Simulation summary

We ran RPBE on hexagonal Co<sub>3</sub>Fe [P-6m2] and found that its magnetization M is 1.83 μB per atom. We ran optB88-vdW on Co [Fm-3m] and found that its magnetization M is 1.62 μB per atom. Experiment gives Co (Fm-3m) a saturation moment per atom of 1.7 μB (close-packed cubic).